DFT results

Q: What does DFT-PBEsol give for Ti3S5 (C2/c)?
A: The formation energy per atom is -1.42 eV atom⁻¹.

Q: What does vdW-DF2 give for FeCrSr4O6 (C2/m) (remark: doubtful)?
A: The formation energy per atom is -2.67 eV atom⁻¹.

Q: What does hybrid DFT (HSE06) give for ScSb2 (P4/nmm) (remark: doubtful: it includes the strain energy of another functional's geometry)?
A: The formation energy per atom is -0.59 eV atom⁻¹.

Q: What does MACE-MPA-0 (machine-learned potential) give for Ta3ZrW2C3 (P3m1)?
A: The formation energy per atom is -0.45 eV atom⁻¹.

Q: What does DFT-PBEsol give for Fe12Pt3Co (P4/mmm)?
A: The formation energy per atom is -0.03 eV atom⁻¹.

Q: What does DFT-PBEsol give for Na4BaAs2 (R-3m)?
A: The formation energy per atom is -0.58 eV atom⁻¹.

Task: estimate the DFT-PBEsol result for YAg2Ga2 (I4/mmm).
Answer: formation energy per atom -0.31 eV atom⁻¹

Task: estimate the SCAN result for Be4CdS3Te2 (Imm2) (remark: doubtful: it includes the strain energy of another functional's geometry).
Answer: formation energy per atom -0.74 eV atom⁻¹